DFT results

Ta2Co5NiAl4 [I4/mmm] was studied in HSE12s, where its volume equals 12.0 Å³ per atom.